Computed values

* (2×1)-reconstructed Si(100) surface with each dimer atom capped by one H, O atom (in C6H14O3V; bonded to V) of the adsorbed product of the step Si-H* + VO(OiPr)3 → Si-VO(OiPr)2* + iPrOH, coverage = 0.85/nm2: HSE06 ΔSCF on r2SCAN+rVV10 geometries (remark: its lab check passed, but had no case like this; the product may have lower forms; less sure, as electrons probably drifted into a level that the hole pulls down) O 1s binding energy (referenced to the vacuum level of the adsorbate-free surface, calibrated to one measured line) 535.10 eV